Relaxed structures from a DFT study of atomic I adsorbed on Al-terminated γ-TiAl(110) precovered with 17.5 Al per nm²

They can include metastable forms and reference structures, such as a clean host or a free molecule. Learned potentials proposed many of the starting structures, and made any amorphous part.

A slab (Al72ITi36), relaxed in rev-vdW-DF2 with the first 48 atoms held:
109
Lattice="12.1905 0 0 -4.0635 11.2331 0 0 0 27.5" pbc="T T F"
Al 0 1.404 6
Al 4.064 1.404 6
Al 8.127 1.404 6
Al 0 4.212 6
Al 4.064 4.212 6
Al 8.127 4.212 6
Al 0 7.021 6
Al 4.064 7.021 6
Al 8.127 7.021 6
Al 0 9.829 6
Al 4.064 9.829 6
Al 8.127 9.829 6
Ti 2.032 0 7.404
Ti 6.095 0 7.404
Ti 10.159 0 7.404
Ti 2.032 2.808 7.404
Ti 6.095 2.808 7.404
Ti 10.159 2.808 7.404
Ti -2.032 5.617 7.404
Ti 2.032 5.617 7.404
Ti 6.095 5.617 7.404
Ti -2.032 8.425 7.404
Ti 2.032 8.425 7.404
Ti 6.095 8.425 7.404
Al 0 1.404 8.808
Al 4.064 1.404 8.808
Al 8.127 1.404 8.808
Al 0 4.212 8.808
Al 4.064 4.212 8.808
Al 8.127 4.212 8.808
Al 0 7.021 8.808
Al 4.064 7.021 8.808
Al 8.127 7.021 8.808
Al 0 9.829 8.808
Al 4.064 9.829 8.808
Al 8.127 9.829 8.808
Ti 2.032 0 10.212
Ti 6.095 0 10.212
Ti 10.159 0 10.212
Ti 2.032 2.808 10.212
Ti 6.095 2.808 10.212
Ti 10.159 2.808 10.212
Ti -2.032 5.617 10.212
Ti 2.032 5.617 10.212
Ti 6.095 5.617 10.212
Ti -2.032 8.425 10.212
Ti 2.032 8.425 10.212
Ti 6.095 8.425 10.212
Al 0.003 1.403 11.624
Al 4.064 1.405 11.619
Al 8.125 1.404 11.624
Al 0 4.212 11.619
Al 4.063 4.208 11.623
Al 8.127 4.211 11.619
Al 0.001 7.025 11.623
Al 4.064 7.022 11.62
Al 8.127 7.022 11.619
Al 0 9.829 11.619
Al 4.061 9.83 11.624
Al 8.13 9.829 11.624
Ti 2.043 -0.001 13.027
Ti 6.084 0.001 13.027
Ti 10.16 0 13.012
Ti 2.033 2.81 13.017
Ti 6.094 2.811 13.021
Ti 10.159 2.804 13.011
Ti -2.03 5.618 13.011
Ti 2.031 5.617 13.012
Ti 6.094 5.615 13.011
Ti -2.031 8.422 13.021
Ti 2.03 8.424 13.017
Ti 6.095 8.428 13.011
Al 0.002 1.401 14.416
Al 4.061 1.398 14.373
Al 8.126 1.402 14.421
Al -0.01 4.213 14.407
Al 4.061 4.219 14.431
Al 8.139 4.218 14.406
Al 0.002 7.015 14.431
Al 4.072 7.021 14.407
Al 8.116 7.015 14.406
Al 0.001 9.836 14.373
Al 4.063 9.833 14.417
Al 8.129 9.832 14.421
Al 2.032 5.619 15.841
Al 6.064 0.018 15.851
Al 10.16 0 15.855
Al 1.988 2.842 15.853
Al 10.159 2.791 15.854
Al 6.143 2.878 15.857
Al 10.15 5.578 15.852
Al 6.104 5.655 15.851
Al -2.08 8.354 15.856
Al 2.075 8.396 15.854
Al 6.096 8.442 15.854
Al -1.999 11.217 15.851
Al 4.069 1.667 17.234
Al -0.009 9.569 17.234
Al -0.001 1.375 17.324
Al 8.134 1.413 17.325
Al -0.008 4.165 17.325
Al 8.136 4.22 17.336
Al 4.067 4.336 17.326
Al -0.004 6.9 17.327
Al 8.119 7.014 17.336
Al 4.072 7.07 17.324
Al 8.122 9.821 17.325
Al 4.067 9.86 17.324
I 4.065 0.002 19.423

A slab (Al72ITi36), relaxed in rev-vdW-DF2 with the first 48 atoms held:
109
Lattice="12.1905 0 0 -4.0635 11.2331 0 0 0 27.5" pbc="T T F"
Al 0 1.404 6
Al 4.064 1.404 6
Al 8.127 1.404 6
Al 0 4.212 6
Al 4.064 4.212 6
Al 8.127 4.212 6
Al 0 7.021 6
Al 4.064 7.021 6
Al 8.127 7.021 6
Al 0 9.829 6
Al 4.064 9.829 6
Al 8.127 9.829 6
Ti 2.032 0 7.404
Ti 6.095 0 7.404
Ti 10.159 0 7.404
Ti 2.032 2.808 7.404
Ti 6.095 2.808 7.404
Ti 10.159 2.808 7.404
Ti -2.032 5.617 7.404
Ti 2.032 5.617 7.404
Ti 6.095 5.617 7.404
Ti -2.032 8.425 7.404
Ti 2.032 8.425 7.404
Ti 6.095 8.425 7.404
Al 0 1.404 8.808
Al 4.064 1.404 8.808
Al 8.127 1.404 8.808
Al 0 4.212 8.808
Al 4.064 4.212 8.808
Al 8.127 4.212 8.808
Al 0 7.021 8.808
Al 4.064 7.021 8.808
Al 8.127 7.021 8.808
Al 0 9.829 8.808
Al 4.064 9.829 8.808
Al 8.127 9.829 8.808
Ti 2.032 0 10.212
Ti 6.095 0 10.212
Ti 10.159 0 10.212
Ti 2.032 2.808 10.212
Ti 6.095 2.808 10.212
Ti 10.159 2.808 10.212
Ti -2.032 5.617 10.212
Ti 2.032 5.617 10.212
Ti 6.095 5.617 10.212
Ti -2.032 8.425 10.212
Ti 2.032 8.425 10.212
Ti 6.095 8.425 10.212
Al -0.002 1.405 11.624
Al 4.066 1.404 11.624
Al 8.127 1.406 11.619
Al 0 4.212 11.619
Al 4.063 4.212 11.62
Al 8.126 4.208 11.623
Al 0 7.022 11.619
Al 4.064 7.026 11.622
Al 8.128 7.022 11.62
Al 0.003 9.829 11.624
Al 4.063 9.829 11.619
Al 8.125 9.83 11.624
Ti 2.032 0.001 13.013
Ti 6.106 0 13.027
Ti 10.148 0.002 13.027
Ti 2.032 2.806 13.011
Ti 6.097 2.811 13.017
Ti 10.158 2.812 13.021
Ti 2.034 5.62 13.011
Ti 6.095 5.618 13.013
Ti 10.157 5.616 13.011
Ti -2.032 8.43 13.011
Ti 2.032 8.423 13.02
Ti 6.094 8.424 13.016
Al -0.001 1.403 14.421
Al 4.064 1.402 14.416
Al 8.125 1.398 14.374
Al 0.011 4.219 14.406
Al 4.054 4.213 14.407
Al 8.125 4.22 14.432
Al -0.012 7.015 14.405
Al 4.066 7.016 14.431
Al 8.137 7.022 14.405
Al 0.002 9.833 14.421
Al 4.066 9.837 14.371
Al 8.126 9.833 14.417
Al 6.096 5.618 15.842
Al 2.032 0 15.855
Al 10.127 0.02 15.851
Al 2.031 2.791 15.853
Al 6.052 2.842 15.854
Al 10.207 2.881 15.857
Al 2.023 5.578 15.852
Al -2.023 5.656 15.852
Al -2.031 8.442 15.853
Al 1.983 8.354 15.855
Al 6.14 8.395 15.852
Al 2.064 11.218 15.851
Al 8.135 1.669 17.233
Al 4.056 9.566 17.229
Al 0.008 1.413 17.326
Al 4.059 1.375 17.324
Al 0.01 4.22 17.337
Al 4.054 4.164 17.325
Al 8.132 4.337 17.328
Al 4.059 6.898 17.327
Al -0.008 7.014 17.337
Al 8.136 7.07 17.323
Al -0.007 9.822 17.326
Al 8.13 9.861 17.325
I 4.063 11.228 19.42

A slab (Al72ITi36), relaxed in rev-vdW-DF2 with the first 48 atoms held:
109
Lattice="12.1905 0 0 -4.0635 11.2331 0 0 0 27.5" pbc="T T F"
Al 0 1.404 6
Al 4.064 1.404 6
Al 8.127 1.404 6
Al 0 4.212 6
Al 4.064 4.212 6
Al 8.127 4.212 6
Al 0 7.021 6
Al 4.064 7.021 6
Al 8.127 7.021 6
Al 0 9.829 6
Al 4.064 9.829 6
Al 8.127 9.829 6
Ti 2.032 0 7.404
Ti 6.095 0 7.404
Ti 10.159 0 7.404
Ti 2.032 2.808 7.404
Ti 6.095 2.808 7.404
Ti 10.159 2.808 7.404
Ti -2.032 5.617 7.404
Ti 2.032 5.617 7.404
Ti 6.095 5.617 7.404
Ti -2.032 8.425 7.404
Ti 2.032 8.425 7.404
Ti 6.095 8.425 7.404
Al 0 1.404 8.808
Al 4.064 1.404 8.808
Al 8.127 1.404 8.808
Al 0 4.212 8.808
Al 4.064 4.212 8.808
Al 8.127 4.212 8.808
Al 0 7.021 8.808
Al 4.064 7.021 8.808
Al 8.127 7.021 8.808
Al 0 9.829 8.808
Al 4.064 9.829 8.808
Al 8.127 9.829 8.808
Ti 2.032 0 10.212
Ti 6.095 0 10.212
Ti 10.159 0 10.212
Ti 2.032 2.808 10.212
Ti 6.095 2.808 10.212
Ti 10.159 2.808 10.212
Ti -2.032 5.617 10.212
Ti 2.032 5.617 10.212
Ti 6.095 5.617 10.212
Ti -2.032 8.425 10.212
Ti 2.032 8.425 10.212
Ti 6.095 8.425 10.212
Al 0 1.405 11.622
Al 4.063 1.404 11.622
Al 8.127 1.404 11.627
Al 0 4.212 11.621
Al 4.064 4.211 11.621
Al 8.126 4.204 11.622
Al 0 7.021 11.619
Al 4.066 7.021 11.617
Al 8.125 7.02 11.617
Al 0 9.83 11.621
Al 4.064 9.837 11.622
Al 8.126 9.831 11.621
Ti 2.032 0.001 13.013
Ti 6.086 0.006 13.016
Ti 10.166 0.005 13.016
Ti 2.032 2.807 13.013
Ti 6.088 2.803 13.015
Ti 10.168 2.803 13.017
Ti 2.035 5.621 13.002
Ti 6.1 5.615 13.008
Ti 10.15 5.612 13.005
Ti -2.035 8.42 13.002
Ti 2.041 8.429 13.006
Ti 6.09 8.426 13.008
Al 0.006 1.403 14.392
Al 4.058 1.405 14.392
Al 8.127 1.404 14.395
Al -0.002 4.218 14.409
Al 4.069 4.219 14.412
Al 8.127 4.192 14.428
Al 0 7.021 14.399
Al 4.068 7.026 14.41
Al 8.122 7.015 14.41
Al 0.002 9.824 14.409
Al 4.064 9.849 14.428
Al 8.122 9.822 14.412
Al 2.032 2.836 15.818
Al 2.034 5.649 15.841
Al 10.153 5.585 15.843
Al -2.034 8.393 15.841
Al 6.091 8.428 15.85
Al 2.037 8.457 15.844
Al -2.032 11.206 15.818
Al 6.093 0.026 15.89
Al 10.155 0.003 15.883
Al 6.099 2.804 15.883
Al 10.161 2.782 15.89
Al 6.1 5.612 15.85
Al 8.127 1.404 17.334
Al -0.006 4.218 17.295
Al 4.071 4.221 17.299
Al 8.128 4.212 17.345
Al 0 7.021 17.318
Al 4.066 7.028 17.325
Al 8.124 7.013 17.325
Al 0.006 9.825 17.296
Al 4.063 9.829 17.345
Al 8.119 9.82 17.298
Al 0.245 1.399 17.485
Al 3.818 1.409 17.485
I 2.028 1.405 19.688
